Co2HfSi2 in I4/mmm, (110) in-plane biaxial strain of +1% by PBEsol → calculated Eg 0.00 eV
chalcopyrite CuAlS2 in I-42d, +3% biaxial strain in the (110) plane by r2SCAN → calculated Eg 2.04 eV [measured: unstrained CuAlS2 (chalcopyrite, I-42d): band gap = 3.5 eV]